First-principles data

1. a-HfO2 (F coverage: 6.7 nm⁻²), (cyclopentadienyl)tris(dimethylamido)hafnium adsorbed, 1.19 nm² cell: transition-state theory on optB88-vdW//r2SCAN+rVV10 (remark: not checked against measurements; one patch of a glass that a learned potential made; the slab has a lower form) activation energy for molecular desorption from the Arrhenius equation at 250 °C 2.02 eV, log10 of the rate constant for non-dissociative desorption in s⁻¹ at 150 °C -1.0, log10 of the rate constant for non-dissociative desorption in s⁻¹ at 250 °C 3.6, log10 of the rate constant for non-dissociative desorption in s⁻¹ at 350 °C 6.7, log10 of the rate constant for non-dissociative desorption in s⁻¹ at 450 °C 9.0